La3Ru2Si3 in C2/m | DFT (PBEsol) | min. optical phonon freq. at Γ (imag. as negative) -52.23 1/cm
ordered Ti0.25Zr0.75Co in Pmmm | MACE-MPA-0 (machine-learned potential) | min. optical phonon freq. at Γ (imag. as negative) -26.61 1/cm
CN4NbZr4 in R3m | MACE-MPA-0 (machine-learned potential) | min. optical phonon freq. at Γ (imag. as negative) 77.59 1/cm
Br3ClCs2Ge in Immm | PET-OMAD-S (machine-learned potential) | min. optical phonon freq. at Γ (imag. as negative) -96.31 1/cm